* Sc₃MoN₄ in C2: DFT-HSE06 computed band-gap energy 0.78 eV
* Mn3Si in Fm-3m: DFT-r2SCAN incompressibility 194 GPa
* Sn2IrO6 in P21/c: r2SCAN+rVV10 computed band-gap energy 0.00 eV
* AcTaO₄ in C2/c: DFT-r2SCAN theoretical density 8.80 g cm⁻³, energy relative to the most stable decomposition products 25 meV atom⁻¹, cohesive energy 7.31 eV atom⁻¹